DFT results

the net deposition reaction MoCl5 (g) + 5⁄4 N2H4 (g) -> Mo (s) + 5⁄4 N2 (g) + 5 HCl (g) was studied in ωB97M-V with measured sublimation enthalpies (remark: this method missed its lab check), where its ΔH_r at 298 K equals -2.07 eV.

the reaction Ru(acac)2(CO)2(g) + 6 H2O(g) → Ru(s) + 12 CO(g) + 13 H2(g) (acac: acetylacetonate) was studied in CCSD(T) with measured sublimation enthalpies, where its ΔH_r at 298 K equals 12.43 eV.

Within CCSD(T) with measured sublimation enthalpies, the reaction Rh(hfac)(CO)2(g) + 5/4 N2H4(g) → Rh(s) + CF3CHO(g) + 2 HCN(g) + 3 CO(g) + 1/4 N2(g) + 3 HF(g) (hfac: hexafluoroacetylacetonate) is found to have a ΔH_r at 298 K of 0.80 eV.

the reaction Ir(CH2CHCHCH2)Cp(g) + 47/4 O2(g) → Ir(s) + 9 CO2(g) + 11/2 H2O(g) was studied in ωB97M-V with measured sublimation enthalpies (remark: this method missed its lab check), where its ΔH_r at 298 K equals -52.11 eV.